Calculated properties

When a surface O atom (bonded to H, and to Cl of the adsorbate; donating an H bond to O; 1.2 Å above the adsorbate-free surface's top heavy atom) beside reacted Cl2 (split into Cl (on Zr) and ClHO (with OH from the slab, on Zr)) on hydroxyl-covered monoclinic ZrO2(-111) with a bridging OH density of 4.5 × 10¹⁴ cm⁻² (coverage 0.75 per nm²) is calculated with r2SCAN on r2SCAN+rVV10 geometries (remark: other products may be lower), the initial-state Bader charge of O (no core hole) is -0.90 e.
When the gas-phase dissociative electron attachment e⁻ + IF6 → IF5 + F⁻ is calculated with r2SCAN-D4//ωB97X-D3(BJ) (remark: not checked against measurements), the thermochemical reaction threshold ΔE(0 K) is -1.85 eV.
When a Ga atom (bonded to 4 O; to 5 O without the defect; 3.40 Å from the defect) at an O vacancy (charge 0; the missing O was bonded to 1 In and 2 Ga; nearest metals Ga at 1.3 Å, Ga at 1.6 Å, In at 2.2 Å, In at 3.4 Å and Ga at 3.4 Å) in amorphous oxide with a metal composition of In:Ga:Zn = 1:4:1 is calculated with LAK on r2SCAN geometries (remark: such values missed their lab check; a learned potential made the glass), the ⁷¹Ga QCC (C_Q) is 14.0 MHz.
We ran RPBE on rescaled rev-vdW-DF2 geometries on B_Ti in Ti5Si3(0001) (Si/Ti-terminated, site depth 5.1 Å) (B relaxes off the site) (remark: the same calculation in rev-vdW-DF2 missed its lab check on pure metals) and found that its substitution energy of B for Ti (B referenced to gas-phase BH3 minus 3/2 H2, Ti to solid Ti) is 2.27 eV.
When the reaction Mo(cht)(CO)3 → C10H7MoO3* + H* (by C-H scission; Mo(cht)(CO)3 = tricarbonyl(cycloheptatriene)molybdenum) at a full inhibitor layer of 3-hexyne (bound by hexyne → C6H9* + ½ H2; 3.4 per nm²) on bare W(110) slab (1.48 nm² cell) is calculated with rev-vdW-DF2//r2SCAN+rVV10 (remark: not checked against measurements; the top may be a constrained point on the way into the layer), the ΔE‡ relative to the separated reactants is 3.08 eV and the change in transition-state energy on inhibition, inhibited minus uninhibited, most favourable site on each surface is 8.33 eV.
When an Y-on-In substitution (YIn) in ZnInGaO4 (R3m) (ordered model, neutral, averaged over directions) is calculated with r2SCAN + T-matrix and Boltzmann transport (remark: this method missed its lab check; the real, disordered material conducts heat much less well), the phonon thermal conductivity at room temperature and a defect density of 1 × 10¹⁷ cm⁻³ is 24.8 W/m·K, the kL (300 K, defect conc. 1e18 cm⁻³) is 24.8 W/m·K, the lattice heat conductivity for 1 × 10¹⁹ defects per cubic centimeter at room temperature is 24.7 W/m·K, the lattice contribution to the thermal conductivity at room temperature with 1 × 10²⁰ defects per cm³ is 24.2 W/m·K and the lattice thermal conductivity at room temperature for a defect concentration of 1 × 10²¹ cm⁻³ is 20.7 W/m·K.
When tantalum atom replacing tungsten next to a missing sulfur atom in a free-standing 2H-WS2 monolayer is calculated with rev-vdW-DF2 (remark: such values missed their lab check), the (−1/0) level relative to the valence band maximum is 0.49 eV, the (−1/0) level's depth below the conduction band minimum is 1.38 eV and the (0/-1) charge transition level relative to the vacuum level is -5.44 eV.
We ran harmonic transition-state theory on RPBE//rev-vdW-DF2 on the reaction CH3C(O)2CHC(C)O* → CH3C(CH)(O)O* + CCO* on Ru(10-11) and found that its log10(kf/s⁻¹) at 200 °C is 4.4, its log10(kf/s⁻¹) at 300 °C is 6.1, its log10(kf/s⁻¹) at 400 °C is 7.4 and its log10 of the site-normalized backward rate constant in s⁻¹ at unit coverages, 300 °C is 0.1.
We ran r2SCAN+rVV10//rev-vdW-DF2 on SiCl2F surface species on a Mo5Si3(110) slab with silicon termination (remark: the same calculation in rev-vdW-DF2 missed its lab check) and found that its reaction energy of formation from gaseous HF, SiH4, HCl and H2 is -4.06 eV.
We ran rev-vdW-DF2 on Ir_5 supported on α-cristobalite SiO2(101) at a surface NH2 coverage of 4.9 nm⁻² (unreacted with the surface) (remark: the same calculation in r2SCAN+rVV10 missed its lab check; may include a change of the surface itself; rests on an intact structure that is metastable against reacting with the surface; the surface is metastable, as it has a lower form) and found that its energy of the heaped or upright form less the flat-lying form is -0.25 eV.
When O/NiAl(111) (CsCl type, Al termination, 1 adatom/cell) (128 Å² surface cell) is calculated with r2SCAN, the d(Al–O), mean over bonds between added atoms and substrate is 1.84 Å and the d(Ni–O), mean over bonds between added atoms and substrate is 1.97 Å.
We ran ωB97X-D3(BJ) on the transition state for the gas-phase addition reaction MoO2Cl2 + HCHO → Mo(HCOO)(OH)Cl2 (singlet path, step 1 of 2) and found that its modulus of the imaginary frequency ω‡ is 420 cm^-1, its molybdenum–oxygen interatomic distance for the additional bond joining the reactants is 2.14 Å, its bond order (Mayer) of the additional Mo···O bonding interaction between the reactants is 0.54, its oxygen–carbon interatomic distance for the additional bond joining the reactants is 1.86 Å, its bond order (Mayer) of the additional O···C bonding interaction between the reactants is 0.37 and its sum of Hirshfeld atomic charges Σq over the fragment from reactant 1 is -0.04 e.
When a 6-atom Rh cluster on bare RuO2(110) (lowest heaped or upright form) is calculated with PBEsol (remark: the slab's magnetism may be an artefact), the smallest Rh-Rh separation within the cluster is 2.39 Å, the d_min(O_surf) is 1.97 Å, the net Bader charge of the cluster is 1.72 e, the sum of the Hirshfeld spin moments of the cluster atoms is 0.0 μ_B and the adhesion energy relative to the free cluster frozen in its supported geometry (positive = bound) is 11.38 eV.
When amorphous Zr41Si11N48 with one added Al atom (relaxed from the largest voids, mean over sites) is calculated with RPBE on r2SCAN geometries (remark: the same calculation in r2SCAN missed its lab check; a learned potential made the glass; the glass settled further at some sites; single hops understate the barrier to diffusion), the lowest hopping barrier (single jump) is 1.30 eV and the E_sol at the TS of the minimum-barrier hop (vs. bulk Al) is 1.43 eV.
We ran B2GP-PLYP-D3(BJ)//ωB97X-D3(BJ) on the gas-phase dissociative electron attachment e⁻ + GeH3(NHtBu) → GeH2(NHtBu)⁻ + H (remark: not checked against measurements) and found that its thermochemical reaction threshold ΔE(0 K) is 1.92 eV.
We ran B2GP-PLYP-D3(BJ)//ωB97X-D3(BJ) on the AlHBr + Br channel of gas-phase AlHBr2 dissociation (remark: not checked against measurements) and found that its bond dissociation energy at 0 K is 4.27 eV.
We ran HSE06 on r2SCAN+rVV10 geometries on B1-phase Al0.67Sc0.33N with La occupying 2.08% of cation sites (stress-free, one quasi-random Al31Sc16LaN48 cell) (remark: not checked against measurements) and found that its valence band edge relative to the wurtzite VBM, with levels aligned at the anions is 1.25 eV and its CBM relative to wurtzite CBM (aligned at the anions) is -0.86 eV.
When a Ga atom (neighbours O at 1.82, 1.86 and 1.95 Å; H at 1.58 Å; nearest metal Ga at 2.91 Å; 1.58 Å from the defect) at an O vacancy holding one H (charge 0; as H on metal; the missing O was bonded to 2 Ga; nearest metals Ga at 1.6 Å, Ga at 1.9 Å, Ga at 2.6 Å, In at 3.2 Å and Ga at 3.5 Å) in a-InGaO (In:Ga = 1:2) is calculated with HSE06 on r2SCAN geometries (remark: a learned potential made the glass; it may ionize in a larger cell; this form is never the stable one in HSE06), the s-channel spin population in the atom's projector augmented-wave sphere is -0.008 electrons, the p-projected spin density integrated over the atomic PAW sphere is 0.009 electrons and the l = 2 spin population in the atom's PAW augmentation sphere is 0.017 electrons.
We ran r2SCAN ΔSCF on r2SCAN+rVV10 geometries on an O atom (bonded to S, and to Rh of the surface) of intact adsorbed SOCl2 on Rh(111) (clean surface) (coverage 1.01 per nm²) (remark: at best metastable, as a reacted form is lower) and found that its O 1s binding energy (referenced to the Fermi level, calibrated to one measured line) is 530.99 eV.
When the reaction Ru(tmm)(CO)3 → Ru(CO)3* + tmm* (Ru(tmm)(CO)3 = tricarbonyl(trimethylenemethane)ruthenium) at a full inhibitor layer of hexanethiol (bound by HexSH → C6H13S* + ½ H2; 6.1 per nm²), less one molecule per cell, on bare Cu(111) (1.48 nm² cell, gas at 10 Pa) is calculated with transition-state theory on rev-vdW-DF2//r2SCAN+rVV10 (remark: not checked against measurements; a surface atom is drawn up, over an unknown barrier; from a constrained structure, not a true saddle; with estimated vibrations), the log10 of the first-order rate constant for reaction of the adsorbed species, in s⁻¹, at 250 °C is -26.7.
We ran PBEsol on Mn at a substitutional site (MnTa) in Ta (Im-3m) (remark: it's magnetic in only some functionals) and found that its on-site magnetic moment of the Mn point defect, component along the net moment of the supercell is 0.00 μ_B.
When the aqueous cleavage of the Si-Si bond of Si(SiH3)F2-SiH3 (a cluster model of silicon) by H2F3⁻ (3 further explicit waters, etchant at 1 mol/L, associative path) is calculated with B3LYP-D4/C-PCM (remark: this method missed its lab check; rough, as its top isn't a saddle), the G(top) − G(bottom) at 25 °C for the two points that set the ωB97M-V barrier is 87.2 kJ/mol.
We ran r2SCAN-D4//PBE0-D3(BJ) on the gas-phase reaction Mo(OiPr)6 → Mo(OH)(OiPr)5 + propene (remark: not checked against measurements) and found that its ΔH(298 K) of reaction is 77.2 kJ/mol.
We ran r2SCAN on Gd,F-codoped t-ZrO2 (P42/nmc) with 12.5% Gd on the cation sublattice and 6.25% F on the anion sublattice (stress-free, one quasi-random Zr28Gd4O60F4 cell) (remark: not checked against measurements; the tetragonal cell is distorted, and is tetragonal only on average) and found that its minimum pseudocubic lattice parameter is 5.152 Å, its intermediate edge length of the pseudocubic cell is 5.152 Å and its largest pseudocubic lattice parameter is 5.261 Å.